Task: estimate the r2SCAN result for AlN:Mg,Hf (16.7 and 16.7 cat%, respectively), layered hexagonal structure with the layers fixed flat (+3% biaxial strain relative to the wurtzite phase's (0001) plane, one Al$_{32}$Mg$_8$Hf$_8$N$_{48}$ SQS cell) (remark: not checked against measurements).
Answer: unit-cell dimension a 3.337 Å and c-axis lattice constant 4.384 Å

Q: What does PBEsol on r2SCAN+rVV10 geometries give for a monoclinic P21/c Hf$_{0.5}$Zr$_{0.5}$O$_2$ (001) film sandwiched between short-circuited Pt(110) electrodes (8 cation planes thick, ordered alloy, clamped to the polar phase's lattice, twofold axis a along the polar phase's long axis, fcc Pt strained to fit the film, abrupt single-domain model) (remark: not checked against measurements; the electrode is strained by up to 5.7%; an electrode reconstructed; an electrode reconstructed in the reference capacitor)?
A: The energy relative to the same capacitor with the film in the polar phase is -40 meV per formula unit and the interface-and-field contribution to the energy relative to the polar capacitor is 0.09 J/m².

Q: What does PBEsol give for the band of the bend of CH bonded to two C and O (2 modes per cell) at the reacting site after the step O-HfCl3* + iPrOH → O-HfCl2(OiPr)* + HCl (earlier: HfCl4 binds at O-H and loses Cl as HCl) on α-cristobalite SiO$_2$(101) with a single-silanol density of 4.9 nm⁻² (supercell cross-section 1.6 nm²) (remark: not checked against measurements; another conformer than in r2SCAN+rVV10; the product may have lower forms)?
A: The infrared intensity I$_⊥$ (per cell, field perpendicular to the surface plane) is 0.2 km/mol.

Q: What does harmonic transition-state theory on optB88-vdW//rev-vdW-DF2 give for HI(ads) → H(ads) + I(ads) over Mo(110) at 3.6 nm⁻² PF$_3$ precoverage (cell cross-section 1.12 nm^2) (remark: the same calculation in rev-vdW-DF2 missed its lab check on clean surfaces' barriers; the saddle is mainly another motion than the bond's breaking)?
A: The lg(k$_{fwd}$/s⁻¹) at 200 °C is 12.3, the lg(k$_{fwd}$/s⁻¹) at 300 °C is 12.3, the lg(k$_{fwd}$/s⁻¹) at 400 °C is 12.4 and the log10 k$_b$ (s⁻¹ per site, unit coverages) at 300 °C is -7.7.

Task: estimate the r2SCAN result for a Cl–Si defect pair (ClC–SiC) in 4H-SiC (4H host, defect with charge +2 and Cs point-group symmetry).
Answer: interatomic distance d_Si–Si from the defect Si, averaged over 4 adjacent Si atoms 2.140 Å and net integrated spin magnetization 1 μB

Q: What does DD-PBE0 on HSE06 geometries give for a Ge–Cu defect pair ($\mathrm{Ge_{Si}}$–$\mathrm{Cu_{i}}$) in diamond cubic Si (charge 0, spin 1/2, about C2v symmetry, nucleus: Si with 4 Si at 2.36 to 2.39 Å and 1 Cu at 2.71 Å, 2.71 Å from the atom with the most spin) (remark: probably depends on the cell's size; the isotropic part lacks core polarization)?
A: The ²⁹Si Fermi contact term is -25.3 MHz and the ²⁹Si anisotropic HFCC A$_{aniso}$ (A∥ = A$_{iso}$ + 2A_aniso) is -0.20 MHz.

Q: What does r2SCAN ΔSCF on r2SCAN+rVV10 geometries give for an O atom (in CHO2; bonded to C, and to Si of the surface) of the adsorbed product of the step NH2* + HCOOH → O2CH* + NH3 on β-Si$_3$N$_4$(10-10) slab terminated by 4.5 NH$_2$ and 4.5 NH per square nanometer of surface (surface coverage 0.76 nm⁻²) (remark: not checked against measurements; the product may have lower forms)?
A: The O 1s XPS chemical shift referenced to the O atom bonded to C in the free HCOOH molecule is -1.66 eV, the initial-state component of the O 1s binding energy shift with respect to O bound to C in gaseous HCOOH is 0.18 eV and the final-state effect on the O 1s core-electron binding energy shift from O bonded to C in gaseous HCOOH is -1.84 eV.

Task: estimate the HSE06 result for B on Ga's site next to Mn on Ga's site in wurtzite GaN (P63mc) (charge +2, spin 1, about Cs symmetry, nucleus: Mn with 4 N at 1.69 to 1.85 Å, part of the defect and with the most spin) (remark: transition-metal guests' couplings missed their lab check; the orbital term is left out, and may be large).
Answer: isotropic ⁵⁵Mn HFC a$_{iso}$ -76.9 MHz and dipolar part T of the ⁵⁵Mn hyperfine interaction (A∥ = a$_{iso}$ + 2T) -30.8 MHz

Task: estimate the PBE0-D3(BJ)/SMD//B3LYP-D4 result for the Si–H bond-breaking reaction of the model silicon cluster SiH(SiH$_3$)(OH)-H with water in the aqueous phase (3 additional explicit water molecules, pure water, associative mechanism) (remark: this method missed its lab check).
Answer: G$_{rel}$ of the reactant complex (RC) at 25 °C, with the infinitely separated reactants set to zero 10.7 kJ mol⁻¹, Gibbs free energy of the intermediate (adduct) relative to the separated reactants at 25 °C 85.2 kJ mol⁻¹, G$_{rel}$ of the second TS (Si–H bond rupture with H transfer, 25 °C, zero at the isolated reactants) 90.9 kJ mol⁻¹ and Gibbs energy ΔG of the post-reactive complex relative to the reactants at infinite separation (25 °C) -65.9 kJ mol⁻¹

Q: What does HSE06 give for Lu_W in free-standing monolayer 2H-WS$_2$ (remark: a further charge may be stable)?
A: The most stable charge state for E$_F$ at midgap is -1 e, the upper limit of the stable charge-state range is 0.00 e and the smallest stable q (signed) is -2 e.

Q: What does PBEsol on HSE06 geometries give for a Mg–Si defect pair (MgC–SiC) in diamond (C) (charge +1, spin 1/2, about Cs symmetry, nucleus: C with 3 C at 1.47 to 1.62 Å and 1 Mg at 1.85 Å, with the most spin) (remark: probably depends on the cell's size)?
A: The isotropic HFCC for ¹³C is 24.9 MHz, the b(¹³C) (where A∥ = a + 2b) is 20.7 MHz and the Voronoi spin population of the atom is 0.173 electrons.

Q: What does harmonic transition-state theory on r2SCAN+rVV10//rev-vdW-DF2 give for the decomposition of chemisorbed or physisorbed CoF$_2$ to surface-bound CoF and F on Co/Si-terminated CoSi$_2$(110) (remark: the same calculation in rev-vdW-DF2 missed its lab check on barriers)?
A: The lg(k$_{fwd}$/s⁻¹) at 200 °C is 9.0, the lg(k$_{fwd}$/s⁻¹) at 300 °C is 9.9, the lg(k$_{fwd}$/s⁻¹) at 400 °C is 10.4 and the log10 k$_b$ (s⁻¹ per site, unit coverages) at 300 °C is -1.0.

Task: estimate the RPBE result for CuAl$_2$ (I4/mcm) (C16 phase, under uniaxial tensile stress along [110]) (remark: past the first instability in r2SCAN).
Answer: true tensile stress at 17.5% strain 10.1 GPa

Task: estimate the r2SCAN+rVV10 on rescaled rev-vdW-DF2 geometries result for Hf_Ta defect at a depth of 3.3 Å in N-terminated ε-TaN(10-11) (remark: the same calculation in rev-vdW-DF2 missed its lab check on pure metals).
Answer: formation energy of substitutional Hf on the Ta site (referenced to the elemental solids) -0.70 eV

Q: What does B3LYP-D4/C-PCM give for the aqueous oxidation of the Si-Ge bond of SiH2(GeH3)-GeH3 (a cluster model of SiGe) by HO2⁻ (1 further explicit water, etchant at 1 mol/L, multistep oxidation) (remark: this method missed its lab check; with so few waters the barrier may be far off; ωB97M-V's barriers for Ge and SiGe are far above those from measured etch rates)?
A: The free energy rise between the two structures that determine the ωB97M-V barrier (25 °C) is 40.2 kJ mol⁻¹.

Q: What does PBEsol on HSE06 geometries give for O on N's site next to Zr on Al's site in wurtzite AlN (P63mc) (charge 0, spin 1, about Cs symmetry, nucleus: Al with 4 N at 1.85 to 1.90 Å, 3.33 Å from the atom with the most spin) (remark: the ground state is unsure)?
A: The aluminum-27 nuclear quadrupole coupling eQV_zz/h is -2.92 MHz and the Voronoi spin population of the atom is 0.014 electrons.

Task: estimate the PBEsol on r2SCAN geometries result for interstitial Mo in amorphous Sc$_2$O$_3$ (net charge +4, mean of the cells) (remark: not checked against measurements; a learned potential made the glass; a lower path may be missing).
Answer: migration energy barrier to a distance of 10 Å, referenced to the lowest site 4.99 eV

Q: What does r2SCAN on r2SCAN+rVV10 geometries give for a C atom (in C4H10AlO; bonded to 3 H and C; one of 2 alike) of the adsorbed product of the step O-H* + AlMe2(OiPr) → O-AlMe(OiPr)* + CH4 on hydroxylated (0001) surface of hexagonal La$_2$O$_3$ with 10.0 OH groups per nm² (surface coverage 0.83 nm⁻²) (remark: one of several forms of this termination; the surface is metastable, as it has a lower form; the product may have lower forms)?
A: The atoms-in-molecules (AIM) charge on C in the ground state is 0.02 e.

Task: estimate the LDA on r2SCAN+rVV10 geometries result for the 180° domain wall on (11-20) in wurtzite Zn0.833Be0.167O (the armchair inversion boundary, one random arrangement of 240 sites) (remark: not checked against measurements).
Answer: domain-wall energy 244 mJ/m² and mean ΔE$_{DW}$,mig (flat wall, single step) 166 mJ/m²

Task: estimate the transition-state theory on PBEsol with r2SCAN+rVV10's prefactor result for an isolated F atom adsorbed on the basal plane of single-layer 1T-ZrS$_2$ (remark: the same calculation in r2SCAN+rVV10 missed its lab check on barriers).
Answer: single-path hopping rate in the most favourable direction at 25 °C 7.6 s⁻¹, single-path hopping rate in the most favourable direction at 100 °C 1700 s⁻¹, single-path hopping rate in the most favourable direction at 250 °C 860000 s⁻¹ and single-path hopping rate in the most favourable direction at 400 °C 2.7e+07 s⁻¹

Task: estimate the optB88-vdW on rev-vdW-DF2 geometries result for an ordered monolayer of the alcohol C18H38O (R-OH → RO* + ½ H2, R = octadecyl) on unfunctionalized RuAl(110) (remark: this kind of calculation missed its lab check; r2SCAN+rVV10's magnetism here may be an artefact).
Answer: most favourable monolayer density in terms of energy per molecule (of 3.19, 3.99 and 5.32) 3.99 molecules/nm²

Task: estimate the HSE06 result for a substitutional Co impurity at the Si site (CoSi) in zinc-blende Si$_{0.5}$Ge$_{0.5}$ (an ordered alloy, charge -2, spin 3/2, about Td symmetry, nucleus: Ge with 1 Co at 2.36 Å and 3 Si at 2.39 Å, 2.36 Å from the atom with the most spin, mean of 4 alike) (remark: the isotropic part lacks core polarization).
Answer: a$_{iso}$(⁷³Ge) -5.72 MHz and anisotropic ⁷³Ge hyperfine coupling constant b (A∥ = a + 2b) -0.12 MHz

Task: estimate the HSE06 on r2SCAN geometries result for a Ga atom (bonded to 4 O; 2.67 Å from the defect) at an O vacancy (charge +2; the missing O was bonded to 3 Ga; nearest metals Ga at 2.3 Å, Ga at 2.4 Å, Ga at 2.7 Å, Zn at 2.9 Å and Ga at 3.1 Å) in non-crystalline Ga-Zn oxide of metal composition Ga:Zn = 2:1 (remark: such values missed their lab check; a learned potential made the glass; includes a lasting rearrangement of the glass).
Answer: ⁷¹Ga quadrupolar coupling constant C_Q -21.4 MHz

Task: estimate the PBEsol on HSE06 geometries result for interstitial O (charge -2; 1.4 Å into the amorphous SiO2 from the interface; nearest its centre are O at 0.0 Å, Si at 1.6 Å and Hf at 2.0 Å) in a stack of a-HfO$_2$ on a-SiO$_2$ (remark: atoms' shifts narrowly missed their lab check; one small model of the interface; includes a wider rearrangement of the stack; a lower structure may be missing).
Answer: mean defect-induced chemical shift of the oxygen 1s binding energy (initial state, 2 atoms at 3.5 Å from the defect centre) -0.25 eV, initial-state Hf 4f binding energy shift due to the defect, for a single atom 3.8 Å from the defect centre -0.31 eV and initial-state Si 2p binding energy shift due to the defect, for a single atom 4.0 Å from the defect centre -0.49 eV

Task: estimate the transition-state theory on RPBE with PBEsol's prefactor result for one Mg adatom at the triangular-microfaceted B step of the Rh(111) surface (remark: the same calculation in r2SCAN+rVV10 missed its lab check on barriers).
Answer: rate constant k(25 °C) per path for descent of the step by hopping 2100 s⁻¹, rate constant k(100 °C) per path for descent of the step by hopping 150000 s⁻¹, rate constant k(250 °C) per path for descent of the step by hopping 1.8e+07 s⁻¹ and rate constant k(400 °C) per path for descent of the step by hopping 2.6e+08 s⁻¹

Q: What does HSE06 give for an O monovacancy near the interface of HfO$_2$-capped, Ga-terminated GaAs(001) (0.4 Å into the amorphous HfO2 from interface 2, the lower cation-terminated (001) face of GaAs against HfO2, at a site bonded to 2 Ga + 1 Hf) (remark: one site in one model; a metastable level; a lower structure may be missing; this method missed its lab check)?
A: The Franck–Condon (vertical) charge transition level, +2 → +1, above the GaAs valence band edge is 1.14 eV, the E$_{rel}$ (q: +2 → +1, after the vertical transition) is 0.77 eV and the mass-weighted displacement ΔQ between charge states +2 and +1 is 6.6 amu^½ Å.

Q: What does rev-vdW-DF2 give for the reaction Ni(tmeda)(C2H5)Cl* + H* → Ni(tmeda)Cl* + C2H6* on Al-terminated NiAl(100) (tmeda: tetramethylethylenediamine) (remark: an earlier saddle may be higher)?
A: The TS Ni···C distance (bond cleavage) is 2.92 Å, the d(C–H) at the transition state for the incipient bond is 1.49 Å, the ν$_{imag}$ of the transition state (magnitude, slab frozen) is 1287 cm^-1, the Bader charge on the adsorbate in the transition state (net) is -2.46 e and the ZPE difference between transition state and initial state is -0.05 eV.

Q: What does r2SCAN on HSE06 geometries give for a Si–Si defect pair (SiHf–SiHf) in ordered Hf$_{0.5}$Zr$_{0.5}$O$_2$ (Pc) (polar orthorhombic phase, Hf and Zr in alternate (001) planes, charge -1, spin 1/2, about C1 symmetry, nucleus: Si with 5 O at 1.71 to 1.83 Å, part of the defect, 6.45 Å from the atom with the most spin) (remark: this charge is never the stable one; the isotropic part lacks core polarization)?
A: The ²⁹Si Fermi contact term is 0.06 MHz and the ²⁹Si anisotropic HFCC A$_{aniso}$ (A∥ = A$_{iso}$ + 2A_aniso) is -0.11 MHz.

Task: estimate the r2SCAN result for Re in an interstitial position ($\mathrm{Re_{i}}$) in TaC (Fm-3m).
Answer: net Bader charge of rhenium 0.37 e, local magnetic moment on Re 0 μB, defect relaxation volume 27.0 Å³, shortest rhenium-carbon distance 1.97 Å and shortest rhenium-tantalum distance 2.25 Å

Q: What does LC-ωPBE-D3(BJ)/SMD//B3LYP-D4 give for the aqueous cleavage of the Si-Si bond of Si(SiH3)F2-SiH3 (a cluster model of silicon) by HF2⁻ (6 further explicit waters, etchant at 1 mol/L, associative path) (remark: this method missed its lab check; the change with temperature is unreliable; rough, as its top isn't a saddle; B3LYP-D4 and ωB97M-V disagree, so the saddle may be misplaced)?
A: The log10(k$_{Eyring}$/s⁻¹) per bond at 80 °C with 1 mol/L etchant is 1.6.

Q: What does r2SCAN give for an O atom (bonded to 3 In and 1 Zn; 3.00 Å from the defect) at an O vacancy holding one H (charge -1; as H on metal; the missing O was bonded to 3 In and 1 Zn; nearest metals In at 1.9 Å, In at 2.1 Å, In at 2.6 Å, Zn at 2.7 Å and In at 2.9 Å) in non-crystalline In-Zn oxide of metal composition In:Zn = 2:1 (remark: such values missed their lab check; a learned potential made the glass; it may ionize in a larger cell; metals trap two of the electrons, and in HSE06 such forms are almost never as stable as charge +1)?
A: The ¹⁷O quadrupole coupling constant (C_Q) is 1.26 MHz and the η$_Q$ is 0.63.

Q: What does r2SCAN+rVV10 give for the polar Pca2₁ phase of ZrO$_2$ with 6.25 cat.% Nd and compensating vacancies on 1.56% of O sites (uniform cation-plane-crossing switching path through Pbcm (oxygen crosses), (111) film, ε$_{biax}$ = 0%, one quasirandom Zr$_{30}$Nd$_2$O$_{63}$ cell) (remark: not checked against measurements)?
A: The energy barrier for polarization reversal is 126.1 meV per formula unit, the E$_{reversed}$ − E$_{initial}$ (dopants fixed in place) is 4.3 meV per formula unit, the half of the polarisation reversal 2P_s along the c-axis is 65.6 μC/cm2 and the spontaneous polarisation normal to the film surface, P$_s$,⊥ is 38.2 μC/cm2.